First-principles data

According to DFT-r2SCAN, Zr3TiAu4 (P4mm) has an avg. Bader charge (Zr) of 1.07 e, an avg. Bader charge (Ti) of 1.02 e and an avg. Bader charge (Au) of -1.06 e.

At the DFT-r2SCAN level, Hf3Zr2As2 (C2/m) shows an electronic DOS at the Fermi energy of 0.71 per eV per atom.

At the DFT-r2SCAN level, NbZrSi (I4/mmm) shows a B_0 of 156 GPa.

At the r2SCAN+rVV10 level, C19H16N2 (P-1) shows an average volume per atom of 9 Å^3/atom.

At the DFT-r2SCAN level, Al7AgSr2 (P-4m2) shows a n(Ag 4d) per atom summed over filled states of 9.8, a centre of gravity of the occupied Ag 4d states with respect to the Fermi energy of -5.36 eV, a n(Al 3p) per atom summed over filled states of 2.4 and a centre of gravity of the occupied Al 3p states with respect to the Fermi energy of -2.81 eV.

At the DFT-r2SCAN level, Al2Cu2La (I4/mmm) shows a Cu NQCC (absolute value) of 0.214 MHz, a frequency of the uppermost Cu NQR line of 0.107 MHz, an EFG V_zz (Al) of 0.66 ×10²¹ V/m², an EFG asymmetry parameter η at the Al site of 0.00, an Al NQCC (absolute value) of 2.35 MHz and a frequency of the uppermost Al NQR line of 0.704 MHz.

At the r2SCAN+rVV10 level, BiCa (P4/mmm) shows an imaginary part of the interband dielectric function at 0.5 eV of 3.6, an imaginary part of the interband dielectric function at 0.75 eV of 1.1, an imaginary part of the interband dielectric function at 1 eV of 0.69, an imaginary part of the interband dielectric function at 1.25 eV of 0.61, an imaginary part of the interband dielectric function at 1.5 eV of 1.1 and an imaginary part of the interband dielectric function at 2 eV of 4.5.

According to DFT-r2SCAN, Pd2Zr (I4/mmm) has a Zr 4d partial density of states at the Fermi level per eV per Zr atom of 0.86 and a Pd 4d partial density of states at the Fermi level per eV per Pd atom of 0.16.

According to r2SCAN+rVV10, CaHAt2 (P-1) has a mean atoms-in-molecules (AIM) basin volume for Ca of 15.2 Å^3, a mean atoms-in-molecules (AIM) basin volume for H of 8.0 Å^3 and a mean atoms-in-molecules (AIM) basin volume for At of 58.3 Å^3.

According to DFT-r2SCAN, NbEu6O12 (R-3) has an average volume per atom of 14 Å^3/atom.

According to DFT-r2SCAN, Cd2SrNaF8 (Pmmm) has a Curie point temperature of 75 K, a T_MF of 129 K, a paramagnetic Curie–Weiss temperature of 129 K and a total magnon bandwidth W_mag of 250 meV.

At the DFT-r2SCAN level, AgCrTiS4 (P2/m) shows a hydrostatic pressure coefficient of the energy gap of -34.6 meV/GPa, a computed V(dE_g/dV) of 2.00 eV, a computed slope of the minimum direct gap vs. ln(V/V_0) of 2.05 eV, a logarithmic derivative of the magnetic moment with respect to volume of 0.20 and a bulk modulus of elasticity of 57.8 GPa.

According to DFT-r2SCAN, YPd2Zn2 (P21/m) has an average volume per atom of 18 Å^3/atom.

According to DFT-r2SCAN, Zr2TaMo (P4mm) has a mean atoms-in-molecules (AIM) basin volume for Zr of 19.0 Å^3, a mean atoms-in-molecules (AIM) basin volume for Ta of 20.2 Å^3 and a mean atoms-in-molecules (AIM) basin volume for Mo of 20.9 Å^3.

At the DFT-r2SCAN level, IrRhNiV (Pmmm) shows a magnitude of the spin contribution to the vanadium magnetic moment in the presence of SOC of 0.35 Bohr magnetons, a magnitude of the spin contribution to the nickel magnetic moment in the presence of SOC of 0.50 Bohr magnetons, a magnitude of the spin contribution to the rhodium magnetic moment in the presence of SOC of 0.30 Bohr magnetons, a magnitude of the spin contribution to the iridium magnetic moment in the presence of SOC of 0.23 Bohr magnetons and a total spin moment (SOC included) of 0.59 μB per formula unit.

At the DFT-r2SCAN level, WBiSbO6 (C2) shows a hull distance of 13 meV per atom, a crystal binding energy relative to isolated atoms of 5.14 eV atom⁻¹, a crystal density of 7.97 g/cm³ and a DFT+SOC formation energy of -1.762 eV atom⁻¹.

At the r2SCAN+rVV10 level, Cs5AtCl4 (I4/m) shows an avg. Bader charge (Cs) of 0.84 e, an avg. Bader charge (At) of -0.76 e and an avg. Bader charge (Cl) of -0.86 e.

At the DFT-r2SCAN level, TiTl2Te3O12 (C2) shows an effective hole mass along a direction 19° from the a axis of 2.1 m0, a m_h* along b of 4.6 m0 and a hole effective mass m_h* at 19° from the (001) normal of 4.6 m0.

According to r2SCAN+rVV10, ZnY2Sb4 (P-4m2) has an average volume per atom of 26 Å^3/atom.

At the DFT-r2SCAN level, Sr2ZnSn3 (P63/mmc) shows an imaginary part of the interband dielectric function at 0.5 eV of 2.9, an imaginary part of the interband dielectric function at 0.75 eV of 3.2, an imaginary part of the interband dielectric function at 1 eV of 4.7, an imaginary part of the interband dielectric function at 1.25 eV of 10, an imaginary part of the interband dielectric function at 1.5 eV of 20 and an imaginary part of the interband dielectric function at 2 eV of 30.

According to DFT-r2SCAN, AlLa2Si3 (Imm2) has an electronic DOS at the Fermi energy of 0.33 per eV per atom.

According to r2SCAN+rVV10 shifted to the HSE06 gap, NpNa2I6 (R-3) has a computed absorption onset energy minus bandgap of 0.11 eV, a lowest photon energy with direct absorption coefficient α_dir ≥ 10 μm⁻¹ of 2.62 eV, an optical absorption coefficient for vertical transitions at a wavelength of 589 nm of 0.00 per μm and a maximum theoretical PV efficiency for a 0.5-micrometer-thick absorber (direct absorption only) of 13.4 %.

At the r2SCAN+U+rVV10 level, Cu2PbNaCl6 (P1) shows a centre of gravity of the occupied Cl 3p states with respect to the Fermi energy of -3.37 eV.

According to r2SCAN+U, BaMnB2O6 (R-3) has a B_0 of 116 GPa.